Calculated properties

According to r2SCAN, BaAg10In2 (space group Fmmm) has a mean Bader basin volume (Ba) of 25.9 Å³, a mean Bader basin volume (Ag) of 20.2 Å³ and a mean Bader basin volume (In) of 20.2 Å³.

According to r2SCAN, BiPt2Te (space group P-6m2) has a volume of 22.5 Å³ per atom.

At the r2SCAN level, PuPaS3 (space group Pnma) shows a magnetisation of 0.72 T and a spin polarisation at Fermi level of 81 %.

At the r2SCAN+rVV10 level, C12H11N3O2 (space group P-1) shows an elastic constant (C44) of 3.5 GPa, an elastic constant (C55) of 8.2 GPa, an elastic constant (C66) of 7.4 GPa, an elastic constant (C14) of -0.7 GPa, an elastic constant (C15) of 1.4 GPa and an elastic constant (C16) of -7.2 GPa.

According to r2SCAN+U shifted to the HSE06 gap, RuCrGdO6 (space group Cc) has a refractive index at 589 nm (at 10° from c) of 2.54, a refractive index at 589 nm (along b) of 2.92 and a refractive index at 589 nm (at 11° from a) of 3.10.

According to r2SCAN, Pt7Ni4Co (space group P-1) has a net moment of 0.68 μB per atom.

According to r2SCAN, Y13La3O24 (space group C2) has an electrons per atom (filled shells, La 5d) of 1.2, a band centre from the valence band top (filled shells, La 5d) of -1.98 eV, an electrons per atom (filled shells, La 4f) of 0.2, a band centre from the valence band top (filled shells, La 4f) of -1.04 eV, an electrons per atom (filled shells, Y 4d) of 1.2 and a band centre from the valence band top (filled shells, Y 4d) of -1.96 eV.

At the r2SCAN level, Pd3Sr4P (space group Pmm2) shows an elastic constant (C44) of 22.6 GPa, an elastic constant (C55) of 23.4 GPa and an elastic constant (C66) of 20.0 GPa.

According to r2SCAN+U, holmium manganite (space group P63cm) has a net moment without 4f moments of 1.33 μB per formula unit and a magnetisation without 4f moments of 0.25 T.

According to r2SCAN, PtRh2Ru2 (space group P-3m1) has a nearest neighbours (Ru–Ru) of 2.60 Å, a nearest neighbours (Ru–Rh) of 2.63 Å and a nearest neighbours (Pt–Pt) of 2.71 Å.

According to r2SCAN, Ru3Hf2Sc (space group P4/mmm) has a resistivity times mean free path along worst axis of 14.5 ×10⁻¹⁶ Ω m².

According to r2SCAN, Al2Au8V (space group Cm) has a largest spin moment within a sphere of 2.43 μB.

At the HSE06 level, Ti2Sr2O5 (space group Cc) shows a calculated least direct gap of 1.44 eV.

According to HSE06, MnTlNa2F8 (space group C2/m) has a calculated least direct gap of 3.70 eV and a calculated band gap with spin-orbit coupling of 3.70 eV.

At the r2SCAN+rVV10 level, Bi3CaS6 (space group P21/m) shows an elastic constant (C44) of 12.4 GPa, an elastic constant (C55) of 10.1 GPa, an elastic constant (C66) of 18.9 GPa, an elastic constant (C15) of 2.3 GPa, an elastic constant (C25) of 2.2 GPa and an elastic constant (C35) of 5.2 GPa.

According to r2SCAN, Ca2MgZnN (space group P4/mmm) has a wavelength (dip in reflectance) of 570 nm and a reflectance (dip in reflectance) of 24 %.

At the r2SCAN level, YPt8Sb2 (space group C2/m) shows an interband ε2 (0.5 eV) of 82, an interband ε2 (0.75 eV) of 59, an interband ε2 (1 eV) of 44, an interband ε2 (1.25 eV) of 38, an interband ε2 (1.5 eV) of 29 and an interband ε2 (2 eV) of 19.

According to r2SCAN, AlNi2Ca (space group Pmmn) has a unscreened plasma energy of free electrons of 3.88 eV, a least unscreened plasma energy over polarisations of 1.86 eV, a lowest plasmon of 6.05 eV, a plasmonic quality −ε1/ε2 at 633 nm of 0.36, a sunlight absorbed by an opaque piece of 39 % and a daylight through a 10 nm film of 32 %.

According to r2SCAN, Ir6MoTi (space group P4/mmm) has a bulk modulus of 342 GPa.

According to r2SCAN, Zn2Au2AgCa (space group P-3m1) has a daylight through a 10 nm film of 31 %, a width of hyperbolic range of 0.00 eV and a mean interband ε2 from 800 to 2500 nm of 40.

According to r2SCAN+rVV10, Bi3Sb2Te2 (space group C2/m) has an elastic constant (C11) of 51.1 GPa, an elastic constant (C12) of 31.5 GPa, an elastic constant (C13) of 27.8 GPa, an elastic constant (C22) of 60.1 GPa, an elastic constant (C23) of 27.6 GPa and an elastic constant (C33) of 65.4 GPa.

At the r2SCAN level, IrRhYB2 (space group I-4m2) shows a calculated band gap with spin-orbit coupling of 0.00 eV.

At the r2SCAN level, Ti6CO3N2 (space group C2/m) shows a volume of 9.8 Å³ per atom.

According to r2SCAN+rVV10, La4SbPTe2 (space group P2/m) has a plasma frequency of 3.21 eV, a rms Fermi velocity of 5.33 ×10⁵ m/s, a resistivity times mean free path of 26.7 ×10⁻¹⁶ Ω m², a lowest plasma frequency of 3.02 eV, a highest plasma frequency of 3.31 eV and a resistivity times mean free path along best axis of 25.4 ×10⁻¹⁶ Ω m².